## substitutional La_Si in the a-SiO2-based stack between TaN(001) electrodes, O excess 4.0 nm⁻², in the a-SiO2 dielectric, 9.6 Å from the terminating plane of the electrode at interface 1, first shell of 4 O, density per area 8.0×10¹³ cm⁻²
DFT-HSE06 results
remark: one site in one model; the defect moves or rebonds away from this site; a lone defect's would differ; a hybrid's energy for a metal is a doubtful reference; not checked against measurements
formation energy at the electrode's Fermi level (against double hcp La and Si): -0.55 eV

## Y on Hf's site in a stack of monoclinic HfO2(010) between Mo(110) electrodes, 2.6 angstrom from the electrode's outer atomic plane at interface no. 1, bonding partners 1 Mo and 5 O, 9.4×10¹³ per square centimetre
DFT-r2SCAN results
remark: one site in one model; not checked against measurements
formation energy at the electrode's Fermi level against hcp Y and hcp Hf: -0.45 eV

## H on O's site in a stack of amorphous Al2O3 between Ru(0001) electrodes, in the a-Al2O3 dielectric, 8.1 Å from the terminating plane of the electrode at interface 1, first shell of 3 Al, density per area 10.5×10¹³ cm⁻²
LAK results
remark: one site in one model; includes another atom's leaving its site; includes a wider rearrangement of the stack; far spins add noise; not checked against measurements
formation energy at the Fermi energy of the electrode, using H2 and O2 molecules as chemical potential references: 2.21 eV

## F_O in the TiN(001)–m-HfO2(010)–TiN(001) capacitor stack with 3.7 surplus O per nm², in the m-HfO2 dielectric, 4.7 Å from the terminating plane of the electrode at interface 1, first shell of 3 Hf, density per area 9.4×10¹³ cm⁻²
DFT-HSE06 results
remark: one site in one model; includes a wider rearrangement of the stack; not checked against measurements
formation energy at the Fermi energy of the electrode, using F2 and O2 molecules as chemical potential references: -0.26 eV